First-principles data

Crystal & Symmetry & Case & Functional & Remark & Result \\
\hline
Mo-Rh-Co compound Mo$_2$RhCo & Pmmm, No. 47 & +2.4% uniaxial strain along [001] & PET-MAD-S 1.6 (machine-learned potential) & without LO-TO splitting & maximum zone-center phonon frequency (no LO-TO splitting) 234 cm-1 \\
vanadium diphosphide & C2/m, No. 12 & -1.6% uniaxial strain along [001] & PBEsol+DMFT & - & calculated E$_{gap}$ 0.00 eV \\